Computed values

Formula & System & Theory & Mean travel of the anions relative to the cations [Å] & Effective charge of an anion over its travel [e] \\
\hline
europium-doped ZrO$_{2}$ in the polar Pca2_1 phase, Eu on 6.25% of cation sites with compensating V_O on 1.56% of O sites & stress-free cell, one SQS of composition Zr$_{30}$Eu$_{2}$O$_{63}$, uniform +P to -P reversal, polar ↔ spacer layers & r2SCAN+rVV10 & 0.521 & -1.99 \\
lanthanum-doped ZrO$_{2}$ in the polar Pca2_1 phase, La on 6.25% of cation sites with compensating V_O on 1.56% of O sites & (001) thin film, in-plane biaxial strain 0%, one Zr$_{30}$La$_{2}$O$_{63}$ quasirandom supercell, homogeneous ferroelectric switching along the polar/spacer layer-exchange path & r2SCAN+rVV10 & 0.423 & -1.97 \\